Task: estimate the r²SCAN result for a Ga atom (bonded to 5 O at 1.83 to 2.05 Å) in amorphous phase of InGaZnO4 (270 K/ps quench) (defect-free, melt-quenched sample 8) (remark: such values missed their lab check; a learned potential made the glass).
Answer: ⁷¹Ga QCC (C_Q) -17.1 MHz and electric field gradient asymmetry parameter 0.48

Task: estimate the r2SCAN with semicore states result for a Ga atom (bonded to 4 O at 1.85 to 1.97 Å) in amorphous oxide with a metal composition of In:Ga:Zn = 1:3:2 (defect-free, melt-quenched sample 4) (remark: such values missed their lab check; a learned potential made the glass).
Answer: ⁷¹Ga QCC (C_Q) -22.3 MHz

Task: estimate the HSE06 on r2SCAN geometries result for a Ga atom (bonded to 4 O at 1.80 to 1.85 Å) (the lower in coupling of 2 such) in a-Ga2O3 (defect-free, melt-quenched sample 4) (remark: such values missed their lab check; a learned potential made the glass).
Answer: ⁷¹Ga QCC (C_Q) -6.8 MHz

Task: estimate the LAK on r2SCAN geometries result for a Ga atom (neighbours O at 1.84, 1.85 and 1.92 Å; H at 1.58 Å; nearest metal Zn at 3.00 Å; 1.58 Å from the defect) at interstitial H (charge -1; as H on metal; nearest metals Ga at 1.6 Å, Zn at 2.1 Å, Ga at 2.7 Å, Ga at 3.1 Å and Ga at 3.2 Å) in amorphous oxide with a metal composition of In:Ga:Zn = 1:2:1 (remark: such values missed their lab check; a learned potential made the glass; usually not the lowest form at this charge; includes a lasting rearrangement of the glass).
Answer: ⁷¹Ga QCC (C_Q) -23.0 MHz and electric field gradient asymmetry parameter 0.82